bismuth diselenide (space group C2/m, No. 12), Br dopant on a Se site (Br_{Se}), site 4i at 0.31 0 0.38, in the growth that favours it most; r2SCAN+rVV10 with HSE06 band edges; midgap formation energy: 0.42 eV
rock-salt cesium hydride (space group Fm-3m, No. 225), (111) surface plane, terminated by a half-occupied layer of H, with Cs beneath, from the bulk band edges; HSE06 hybrid DFT; valence band maximum below the vacuum level: 4.71 eV
CdGaPS (space group R3m, No. 160), Mg dopant on a Ga site (Mg_{Ga}); HSE06 hybrid DFT; (0/-1) defect level above the top of the valence band: 0.06 eV; (0/-1) defect level below the bottom of the conduction band: 2.07 eV
gallium nitride, complex of a Zn dopant on a Ga site and an In dopant on a Ga site (Zn_{Ga}–In_{Ga}); HSE06 hybrid DFT; (0/-1) defect level above the top of the valence band: 0.39 eV; (0/-1) defect level below the bottom of the conduction band: 2.81 eV
La2RuIr3P4 (space group P-4m2, No. 115), (112) surface plane, Ir-terminated, with P beneath; r2SCAN meta-GGA; work function Φ: 3.93 eV
Na4Ag2BiP (space group Amm2), neutral Bi vacancy, Bi-rich; r2SCAN meta-GGA; formation enthalpy: 2.43 eV
CsAgBr2 (space group Cmcm, No. 63), (021) surface plane, Br-terminated, with Ag beneath, from the bulk band edges; r2SCAN+rVV10; valence band maximum below the vacuum level: 6.72 eV
Ca2AtCl3 (space group C2/m, No. 12); r2SCAN+rVV10; single-layer electron affinity: 2.25 eV; layer thickness between outermost atomic planes: 4.56 Å; layer-to-layer distance in the crystal: 6.42 Å; nearest atom-pair distance across the interlayer gap: 3.92 Å